First-principles data

Calculations on cyclo[CCCHCHCHCH] adsorbed on Ir(211) with rev-vdW-DF2 yield a d(C_ads–Ir_surf), shortest of 2.03 Å and a longest C–C bond in the adsorbed species of 1.44 Å.